DFT results

r²SCAN run on a-InGaZnO4 obtained at a quenching rate of 270 K ps⁻¹, O atom (bonded to 1 In, 2 Ga and 1 Zn; to 1 In, 1 Ga and 1 Zn without the defect; 2.75 Å from the defect) at an O vacancy holding two H (charge +2; as one H on metal and a hydroxyl; the missing O was bonded to 1 In, 1 Ga and 2 Zn; nearest metals Ga at 1.8 Å, Zn at 2.1 Å, In at 2.3 Å, Zn at 2.5 Å and Zn at 3.3 Å) (remark: not checked against measurements; a learned potential made the glass; without the cell's charged background, about 0.2 eV higher per unit of positive charge; with the core hole its sign may differ) finished: initial-state O 1s binding-energy shift (relative to its element's mean in the defect-free film) = 0.05 eV, initial-state O 1s binding-energy shift (relative to the same atom without the defect) = -0.17 eV